First-principles data

* amorphous InGaZnO4 with a low mass density of 5.24 g cm⁻³, O atom (bonded to 1 In, 1 Ga and 1 Zn; 2.64 Å from the defect) at an O vacancy holding one H (charge -1; as H on metal; the missing O was bonded to 2 In, 1 Ga and 1 Zn; nearest metals Zn at 1.8 Å, Ga at 1.9 Å, In at 2.0 Å, In at 2.6 Å and In at 3.8 Å): HSE06 on r2SCAN geometries (remark: such values missed their lab check; a learned potential made the glass; it may ionize in a larger cell; metals trap two of the electrons, and in HSE06 such forms are almost never as stable as charge +1) C_Q (e²qQ/h) of ¹⁷O 5.56 MHz